Simulation summary

[PBEsol] polar orthorhombic (Pca21) HfO2 with Ba on 3.12% of the cation sites and compensating vacancies on 1.56% of the O sites, (001) film at +1% biaxial strain, one quasi-random Hf31BaO63 cell, uniform polarization reversal with the polar and spacer layers swapping roles (remark: the same calculation in r2SCAN+rVV10 missed its lab check; real films switch at far lower fields): ideal coercive field from the steepest point of the switching energy profile, forward = 18.5 MV/cm, backward intrinsic coercive field (maximum-slope estimate from the switching path) = 11.1 MV/cm
[optB88-vdW//rev-vdW-DF2] the reaction (CH3)2NNH2* → N(CH3)2* + NH2* on Ir(111) precovered with 11.6 F per nm², 1.03 nm² cell (remark: the same calculation in rev-vdW-DF2 missed its lab check on clean surfaces' barriers; any barrier to entering the layer is left out): ETS relative to the gas-phase reactant = -3.23 eV
[transition-state theory on rev-vdW-DF2//r2SCAN+rVV10] non-crystalline SiO2 with 4.1 surface OH groups per square nanometer, reaction O-[C4H12NSi]* + MoO2Cl2 → O-MoOCl2(O[C4H12NSi])* at a full inhibitor layer of bis(dimethylamino)dimethylsilane (bound by SiMe2(NMe2)2 + H* → SiC4H12N* + C2H7N; 2.1 per nm²), 1.45 nm² cell, gas at 10 Pa (remark: not checked against measurements; one patch of a glass that a learned potential made; the product can fall back, so it assumes a further step that takes 1 s; the slab has a lower form; with estimated vibrations): log10 of the net rate per site in s⁻¹ at 250 °C, ignoring competing reactions = -13.2, log10 of the net rate per site in s⁻¹ at 400 °C, ignoring competing reactions = -12.2, log10 of the net rate per site in s⁻¹ at 550 °C, ignoring competing reactions = -12.5
[rev-vdW-DF2] additional CH on Ru(0001) already covered with 9.8 CH/nm², 1.02 nm² cell (remark: this method missed its lab check on clean surfaces): formation energy relative to CH4(g) and H2(g) = 0.78 eV, change in adsorption energy relative to the clean surface (positive = weaker binding) = 0.34 eV
[r2SCAN with HSE06 band edges + a polaron self-interaction correction] zirconia (Pca2_1, no. 29), Er_Zr (remark: a charge may not be stable; this method missed its lab check on levels): zero-phonon energy for electron capture at a centre of charge 0 = 4.75 eV, relaxation energy for electron capture in charge state 0 = 1.04 eV, average phonon energy ⟨ħω⟩ for electron trapping at a defect of charge 0 = 53 meV, lower bound on the electron–phonon coupling strength (Huang–Rhys S) for electron capture at defect charge 0 = 19.6, classical barrier for electron capture by multiphonon emission at a center of charge 0 = 3.33 eV, emission bandwidth at 300 K for electron capture by a center of charge 0 = 0.63 eV
[LAK on r2SCAN geometries] amorphous In-Ga-Zn oxide (In:Ga:Zn = 2:1:2), Zn atom (bonded to 4 O; 3.89 Å from the defect) at an O vacancy (charge 0; the missing O was bonded to 3 In; nearest metals In at 1.8 Å, In at 1.9 Å, In at 2.5 Å, In at 3.2 Å and Zn at 3.5 Å) (remark: such values missed their lab check; a learned potential made the glass): ⁶⁷Zn quadrupolar coupling constant C_Q = 25.4 MHz
[r2SCAN] RuAl (Pm-3m), Co migration by the vacancy mechanism, on Al's site, paired with a vacancy of Al: net Bader charge of the Co atom in the transition state = -1.24 e, local magnetic moment on Co in the transition state = 1.05 μ_B, relaxation volume at the saddle point = -0.3 Å3, shortest Co-Al interatomic distance at the saddle point = 2.26 Å, shortest Co-Ru interatomic distance at the saddle point = 2.54 Å
[DD-PBE0] oxygen vacancy in amorphous Ga2O3 (remark: a learned potential made the glass; not checked against measurements): standard deviation over samples of the +2/0 transition level, between each charge's most stable site = 0.19 eV
[harmonic transition-state theory on rev-vdW-DF2] reaction Zr(N(CH3)2)3* → Zr(N(CH3)2)2* + N(CH3)2* on Si-terminated ZrSi2(021) (axes c < a < b) (remark: this method missed its lab check on barriers): log10(kf/s⁻¹) at 200 °C = 10.7, log10(kf/s⁻¹) at 300 °C = 11.1, log10(kf/s⁻¹) at 400 °C = 11.3, log10 of the reverse rate coefficient in s⁻¹ per surface site at 300 °C, for unit coverages of the reacting species = 4.2
[PBEsol] polar orthorhombic (Pca21) ZrO2 with Be on 3.12% of the cation sites and compensating vacancies on 1.56% of the O sites, (111) film at +2% biaxial strain, one quasi-random Zr31BeO63 cell (remark: not checked against measurements): ⟨ε^S⟩, static relative permittivity = 30.1, εzz^S (static, z along the film normal) = 31.7, orientationally averaged ε∞ = 5.38, low-frequency dielectric constant along [100], the long axis, at constant strain = 23.1, static dielectric constant along b at fixed strain = 31.5, clamped static relative permittivity along the polar axis c = 35.7
[r2SCAN+rVV10] otherwise H-terminated Si(110), reaction GeH4(g) → GeH3* + H* (dissociative adsorption; GeH3 goes to the Si atom and H to the Ge atom) at two bonded surface atoms (bare Si and bare Ge), 1.25 nm² cell: ZPE correction to the activation barrier, relative to the adsorbed state = -0.04 eV, ZPE contribution to the saddle-point energy relative to the separated reactants = -0.01 eV, change in the pre-reaction adsorption energy on including ZPE = 0.03 eV
[optB88-vdW//r2SCAN+rVV10] Si(100)-(2×1):H with one H per dimer atom, reaction Si-H* + MoOCl4 → Si-(MoOCl4·H)*, 1.18 nm² cell (remark: r2SCAN+rVV10 missed its lab check on barriers; an electron probably moves on adsorption): ΔE‡ (from the adsorbed state) = 0.77 eV
[r2SCAN ΔSCF on r2SCAN+rVV10 geometries] clean (010)-oriented NiSi surface (Pnma convention, b shorter than a and c), O atom (in OH; bonded to H, and to Si of the surface; donating an H bond to O) of reacted H2O2 (split into 2 × OH (on Si)), coverage 0.89 per nm² (remark: not checked against measurements; the thin slab distorts; the surface is metastable, as it has a lower form; other products may be lower): ΔBE(O 1s) vs. O bonded to H and O in H2O2(g), adsorbate-free work function added = -4.98 eV, initial-state part of the O 1s shift (relative to O bonded to H and O in gaseous H2O2, after adding the adsorbate-free surface's work function) = -1.48 eV, final-state (screening) part of the O 1s shift (relative to O bonded to H and O in gaseous H2O2, after adding the adsorbate-free surface's work function) = -3.50 eV
[binary-encounter-Bethe (BEB) theory on Hartree-Fock orbitals with an ωB97M-V threshold] gaseous SiCpCl, name: chloro(cyclopentadienyl)silicon (remark: not checked against measurements): total electron-impact ionization cross section at 10 eV = 0.345 Å², total electron-impact ionization cross section at 12 eV = 1.47 Å², total electron-impact ionization cross section at 15 eV = 3.44 Å², total electron-impact ionization cross section at 20 eV = 7.14 Å², total electron-impact ionization cross section at 30 eV = 12.4 Å², total electron-impact ionization cross section at 50 eV = 16.5 Å²
[transition-state theory on ωB97M-V//PBE0-D3(BJ) with Lindemann falloff] gas-phase reaction Al(CH3CH(CH2)CH3)2(acac) → AlH(CH3CH(CH2)CH3)(acac) + CH3C(CH2)CH3, acac: acetylacetonate (remark: this method missed its lab check on main-group rates): common logarithm of the gas-phase rate coefficient in s⁻¹ at 300 °C, N2 pressure 100 Pa = -5.2
[transition-state theory on HSE06-D3(BJ)//r2SCAN+rVV10] amorphous Si3N4 with 4.3 NH2 and 4.3 NH per nm², reaction N-H* + MoO2Br2 → N-MoO2Br* + HBr, 1.16 nm² cell, gas at 10 Pa (remark: r2SCAN+rVV10 missed its lab check on sticking probabilities; its edge-sharing tetrahedra may be unusually reactive; one patch of a glass that a learned potential made; the adsorbed by-product has given its proton to another atom; the slab has a lower form; with estimated vibrations): log10 of the net rate per site in s⁻¹ at 150 °C, ignoring competing reactions = 1.3, log10 of the net rate per site in s⁻¹ at 250 °C, ignoring competing reactions = 3.7, log10 of the net rate per site in s⁻¹ at 350 °C, ignoring competing reactions = 4.1, log10 of the net rate per site in s⁻¹ at 450 °C, ignoring competing reactions = 4.0